DFT results

MoB4 (P63/mmc)
functional: DFT (r2SCAN)
enthalpy of formation: -0.26 eV per atom

Ga$_{2}$SbSe$_{4}$ (I4/m, tetragonal)
functional: DFT-LDA
remark: doubtful: it includes the strain energy of another functional's geometry
enthalpy of formation: -0.32 eV per atom